Simulation summary

Ag2ZnSnS4 (I-42m), +2.4% biaxial strain in the (100) plane, other dimensions held by PBEsol (remark: doubtful: the gap is so narrow that the bands may be crossed or inverted) -> computed minimum direct band gap 0.071 eV
NaV2O5 (Pmmn) by HSE03 -> largest local spin magnetic moment μ_spin 0.415 μB
BaCoSnTe4 (I-4) by PBE -> ρ_calc 5.417 g cm⁻³, mean nearest-neighbour (NN) spacing 2.780 Å, length of lattice vector a 8.789 Å, lattice parameter c 6.550 Å, mean distance d_avg of the 2 nearest atoms from the Te site 2.712 Å
HgBa (Pm-3m) by PET-OMat-S (machine-learned potential) (remark: without LO-TO splitting) -> highest Γ-point phonon frequency 63 cm^-1